At the r²SCAN+U shifted to the HSE06 gap level, BaSr7Mn3Ti5O24 (space group Cm) shows a real part of the refractive index for E ∥ c at 589 nm of 2.46, a refractive index along the b axis at 589 nm of 2.55 and a refractive index n$_{a}$ at 589 nm of 2.56. At the r²SCAN shifted to the HSE06 gap level, rhombohedral BiCd$_{2}$InO$_{6}$ (bismuth cadmium indium oxide) (space group R3) shows a real part of the refractive index at 589 nm with the electric field perpendicular to c of 2.40 and a real part of the refractive index for E ∥ c at 589 nm of 2.41. According to r²SCAN+rVV10 shifted to the HSE06 gap, SrSb2Se4 (space group Cmcm) has a refractive index n$_{a}$ at 589 nm of 4.02, a refractive index along the b axis at 589 nm of 4.43 and a real part of the refractive index for E ∥ c at 589 nm of 4.92. At the r²SCAN+rVV10 shifted to the HSE06 gap level, trigonal RbPuSnI$_{6}$ (rubidium plutonium tin iodide) (space group P312) shows a real part of the refractive index at 589 nm with the electric field perpendicular to c of 2.11 and a real part of the refractive index for E ∥ c at 589 nm of 2.04. At the r²SCAN shifted to the HSE06 gap level, Li5AuO4 (space group C2/m) shows a refractive index n at 39° from [100] (λ = 589 nm) of 1.72, a refractive index along the b axis at 589 nm of 2.04 and a refractive index at 589 nm at 51° to the c axis of 2.09. According to r²SCAN shifted to the HSE06 gap, monoclinic ScHoO$_{2}$Se (space group P2$_{1}$/m) has a n(589 nm) nearly ⊥ bc of 2.31, a refractive index along the b axis at 589 nm of 2.35 and a refractive index at 589 nm at 4° to the c axis of 2.49. According to r²SCAN+rVV10 shifted to the HSE06 gap, triclinic C$_{14}$H$_{12}$ClN$_{3}$OS (space group P-1) has a refractive index n at 33° from [100] (λ = 589 nm) of 1.57, a refractive index at 589 nm at 54° to the c axis of 2.03 and a refractive index at 589 nm at 37° to the c axis of 2.21. According to r²SCAN shifted to the HSE06 gap, monoclinic AuSbO$_{4}$ (space group C2/c) has a refractive index along the b axis at 589 nm of 2.03, a refractive index at 589 nm at 24° to the c axis of 2.06 and a refractive index n at 28° from [100] (λ = 589 nm) of 2.22. According to r²SCAN+rVV10 shifted to the HSE06 gap, triclinic C$_{4}$H$_{12}$CaO$_{10}$ (space group P-1) has a refractive index at 589 nm at 36° to the c axis of 1.50, a refractive index n at 51° from [100] (λ = 589 nm) of 1.59 and an index of refraction at 589 nm for light polarized almost perpendicular to the ac-plane of 1.62. According to r²SCAN+rVV10 shifted to the HSE06 gap, C14H20Co3N22O10 (space group P-1) has a real part of the refractive index at 589 nm with the electric field 28° off the b axis of 1.55, a refractive index at 589 nm at 14° to the c axis of 1.65 and a refractive index n at 43° from [100] (λ = 589 nm) of 1.75. At the r²SCAN+rVV10 shifted to the HSE06 gap level, monoclinic C$_{11}$H$_{20}$N$_{2}$O$_{2}$ (space group Pc) shows a n(589 nm) for E ⊥ bc of 1.52, a refractive index along the b axis at 589 nm of 1.60 and a real part of the refractive index for E ∥ c at 589 nm of 1.63. According to r²SCAN+rVV10 shifted to the HSE06 gap, triclinic C$_{14}$H$_{7}$F$_{4}$NO (space group P-1) has a real part of the refractive index at 589 nm with the electric field 23° off the b axis of 1.52, a refractive index n at 29° from [100] (λ = 589 nm) of 2.07 and a refractive index at 589 nm at 14° to the c axis of 2.59. At the r²SCAN+rVV10 shifted to the HSE06 gap level, orthorhombic NaAgPbBr$_{4}$ (sodium silver lead bromide) (space group Imma) shows a refractive index n$_{a}$ at 589 nm of 2.07, a refractive index along the b axis at 589 nm of 2.10 and a real part of the refractive index for E ∥ c at 589 nm of 2.09. At the r²SCAN shifted to the HSE06 gap level, tetragonal Sr$_{2}$TcO$_{4}$ (strontium technetium oxide) (space group I4/mmm) shows a real part of the refractive index at 589 nm with the electric field perpendicular to c of 2.46 and a real part of the refractive index for E ∥ c at 589 nm of 2.15. At the r²SCAN+U shifted to the HSE06 gap level, tetragonal Sr$_{2}$NiMoO$_{6}$ (strontium nickel molybdenum oxide) (space group I4/m) shows a real part of the refractive index at 589 nm with the electric field perpendicular to c of 2.37 and a real part of the refractive index for E ∥ c at 589 nm of 2.36. At the r²SCAN+rVV10 shifted to the HSE06 gap level, hexagonal CdTe (cadmium telluride) (space group P6$_{3}$/m) shows a real part of the refractive index at 589 nm with the electric field perpendicular to c of 2.82 and a real part of the refractive index for E ∥ c at 589 nm of 2.79. When CdTe (F-43m) is measured, the refractive index is 2.84 (at 1000 nm, wavelength approximate) and the refractive index is 2.69 (at 10000 nm, 298 K). At the r²SCAN shifted to the HSE06 gap level, monoclinic Rb$_{2}$KSnF$_{8}$ (rubidium potassium tin fluoride) (space group P2/m) shows a refractive index n$_{a}$ at 589 nm of 1.37, a refractive index along the b axis at 589 nm of 1.38 and a real part of the refractive index for E ∥ c at 589 nm of 1.49. At the r²SCAN+rVV10 shifted to the HSE06 gap level, triclinic CsP$_{15}$ (cesium phosphide) (space group P-1) shows a refractive index n at 50° from [100] (λ = 589 nm) of 2.79, a refractive index at 589 nm at 35° to the c axis of 2.97 and a real part of the refractive index at 589 nm with the electric field 45° off the b axis of 3.39. According to r²SCAN shifted to the HSE06 gap, BePtF6 (space group R-3) has a real part of the refractive index at 589 nm with the electric field perpendicular to c of 1.78 and a real part of the refractive index for E ∥ c at 589 nm of 1.80. At the r²SCAN shifted to the HSE06 gap + SOC level, monoclinic TlPb$_{2}$YCl$_{8}$ (thallium lead yttrium chloride) (space group P2/m) shows a refractive index at 589 nm at 20° to the c axis of 1.98, a refractive index n at 20° from [100] (λ = 589 nm) of 2.01 and a refractive index along the b axis at 589 nm of 2.05. At the r²SCAN shifted to the HSE06 gap level, orthorhombic CsScF₄ (space group No. 63) shows a refractive index n$_{a}$ at 589 nm of 1.46, a refractive index along the b axis at 589 nm of 1.49 and a real part of the refractive index for E ∥ c at 589 nm of 1.46. At the r²SCAN+rVV10 shifted to the HSE06 gap level, monoclinic C$_{4}$O$_{2}$SCl$_{4}$ (space group C2/c) shows a refractive index n at 37° from [100] (λ = 589 nm) of 1.61, a refractive index at 589 nm at 34° to the c axis of 1.99 and a refractive index along the b axis at 589 nm of 2.01. At the r²SCAN+rVV10 shifted to the HSE06 gap level, tetragonal GeS (space group I4/m) shows a real part of the refractive index at 589 nm with the electric field perpendicular to c of 3.36 and a real part of the refractive index for E ∥ c at 589 nm of 3.01. Measurements on GeS (Pnma) find a refractive index of 3.5 (single crystal, 298 K, zero-frequency limit, electronic part only) and a refractive index of 3.267 (at 589 nm). According to r²SCAN+rVV10 shifted to the HSE06 gap, monoclinic C$_{3}$H$_{6}$N$_{8}$O$_{3}$ (space group P2$_{1}$/c) has a refractive index at 589 nm at 7° to the c axis of 1.51, a n(589 nm) nearly ⊥ bc of 1.96 and a refractive index along the b axis at 589 nm of 2.04. According to r²SCAN+U+rVV10 shifted to the HSE06 gap, monoclinic BiCrBr$_{6}$ (bismuth chromium bromide) (space group C2) has a refractive index n for 589 nm light polarised almost normal to the a–b plane of 2.25, a refractive index n at 5° from [100] (λ = 589 nm) of 2.36 and a refractive index along the b axis at 589 nm of 2.36. At the r²SCAN shifted to the HSE06 gap level, monoclinic MgP$_{2}$ (magnesium phosphide) (space group P2$_{1}$/c) shows a refractive index at 589 nm at 5° to the c axis of 2.67, a refractive index along the b axis at 589 nm of 2.77 and a n(589 nm) nearly ⊥ bc of 2.78. According to r²SCAN shifted to the HSE06 gap, tetragonal KSn intermetallic (space group I4$_{1}$/acd) has a real part of the refractive index at 589 nm with the electric field perpendicular to c of 4.73 and a real part of the refractive index for E ∥ c at 589 nm of 4.85. At the r²SCAN+rVV10 shifted to the HSE06 gap level, monoclinic C$_{9}$H$_{13}$ClN$_{2}$O$_{6}$ (space group P2$_{1}$) shows a n(589 nm) nearly ⊥ bc of 1.65, a refractive index along the b axis at 589 nm of 1.71 and a refractive index at 589 nm at 6° to the c axis of 1.92. According to r²SCAN shifted to the HSE06 gap, monoclinic UK$_{2}$O$_{2}$F$_{4}$ (space group C2/m) has a refractive index at 589 nm at 43° to the c axis of 1.52, a refractive index along the b axis at 589 nm of 1.55 and a refractive index n at 46° from [100] (λ = 589 nm) of 1.70. According to r²SCAN+rVV10 shifted to the HSE06 gap, orthorhombic Cs$_{3}$CuCl$_{5}$ (cesium copper chloride) (space group Ibam) has a refractive index n$_{a}$ at 589 nm of 1.71, a refractive index along the b axis at 589 nm of 1.74 and a real part of the refractive index for E ∥ c at 589 nm of 1.78. According to r²SCAN shifted to the HSE06 gap, tetragonal Cu$_{2}$DyGdO$_{2}$S$_{2}$ (space group P4mm) has a real part of the refractive index at 589 nm with the electric field perpendicular to c of 2.69 and a real part of the refractive index for E ∥ c at 589 nm of 2.55. At the r²SCAN+rVV10 shifted to the HSE06 gap level, monoclinic NpTl$_{3}$Sb$_{2}$Te$_{6}$ (space group C2/m) shows a refractive index n at 11° from [100] (λ = 589 nm) of 5.63, a real part of the refractive index at 589 nm with the electric field 17° off the b axis of 5.99 and a refractive index at 589 nm at 20° to the c axis of 6.06.